DFT results

According to rSCAN, the (11-20) ScNbCo2Sb2 surface [R3m] (8.3 Å film) (remark: doubtful: it includes the strain energy of another functional's geometry) has a specific surface energy of 1.82 J/m².